{"compound": "GdErO2Br2", "space_group": "P4mm", "method": "r2SCAN+rVV10", "remark": "4f levels left out", "computed smallest direct gap [eV]": 4.49}
{"compound": "Ba2MnPoO6", "space_group": "Fm-3m", "method": "r2SCAN + SOC", "MAE per unit volume [MJ/m³]": 0.42, "magnetic anisotropy energy (MAE) [meV per magnetic atom]": 0.38}
{"compound": "Fr3Cu3Sb2", "space_group": "R-3m", "method": "HSE06 hybrid DFT", "computed smallest direct gap [eV]": 1.82, "bandgap calculated with spin–orbit coupling (SOC) [eV]": 1.81, "computed lowest direct energy gap with spin–orbit effects [eV]": 1.81}
{"compound": "Dy2B4O9", "space_group": "P-1", "method": "r2SCAN meta-GGA", "C24 [GPa]": -39.5, "C25 [GPa]": 2.4, "C26 [GPa]": -15.5, "C34 [GPa]": -11.7, "C35 [GPa]": -5.9, "C36 [GPa]": -12.0}
{"compound": "ScTi3Rh4", "space_group": "P4/mmm", "method": "r2SCAN meta-GGA", "product of resistivity and electron mean free path along the least favourable axis [×10⁻¹⁶ Ω m²]": 11.5}
{"compound": "SrPt3Ge2", "space_group": "P6/mmm", "method": "r2SCAN meta-GGA", "Sr-site Vzz [×10²¹ V/m²]": 1.25, "(Vxx − Vyy)/Vzz at the Sr site": 0.00, "magnitude of the Sr quadrupole coupling constant [MHz]": 9.24, "highest ν_NQR(Sr) [MHz]": 1.54, "Ge-site Vzz [×10²¹ V/m²]": -7.80, "(Vxx − Vyy)/Vzz at the Ge site": 0.00}
{"compound": "Sr2Ag17", "space_group": "R-3m", "method": "r2SCAN meta-GGA", "product of resistivity and electron mean free path along the least favourable axis [×10⁻¹⁶ Ω m²]": 18.7}
{"compound": "RbYP4O12", "space_group": "P21/c", "method": "HSE06 hybrid DFT", "computed band gap Eg [eV]": 7.58}
{"compound": "KPdF4", "space_group": "Cmcm", "method": "r2SCAN meta-GGA", "Pd–F nearest-neighbor distance [Å]": 1.92, "K–F nearest-neighbor distance [Å]": 2.67}
{"compound": "Mg2InSn2", "space_group": "Cmmm", "method": "r2SCAN meta-GGA", "ħω_p (intraband, unscreened) [eV]": 8.03, "lowest bare plasma energy over all polarisations [eV]": 7.33, "lowest plasmon energy ħω_pl [eV]": 12.32, "−Re(ε)/Im(ε) at a wavelength of 633 nm": 1.2, "total solar absorptance of an opaque surface [%]": 21, "luminous transmittance T_lum for a 10 nm thin film [%]": 22}
{"compound": "Ag2CuGeS4", "space_group": "I-4", "method": "r2SCAN meta-GGA", "real part of the dielectric function at 633 nm": 4.2, "ε″(633 nm)": 0.71}
{"compound": "Sc3GaB4", "space_group": "Pmmm", "method": "r2SCAN meta-GGA", "average interband contribution to Im(ε) in the 800–2500 nm range": 23}
{"compound": "LaMnCrO6", "space_group": "P-31c", "method": "r2SCAN+U", "compression modulus [GPa]": 154}
{"compound": "MnTi2(PO4)3", "space_group": "R-3c", "method": "HSE06 hybrid DFT", "computed band gap Eg [eV]": 0.41}
{"compound": "Ti2IrTe6", "space_group": "C2/m", "method": "r2SCAN+rVV10", "N(EF) with SOC [per eV per atom]": 0.27}
{"compound": "Au5Ga4", "space_group": "I4/m", "method": "r2SCAN meta-GGA", "real part of the dielectric function at 633 nm": -12, "ε″(633 nm)": 21}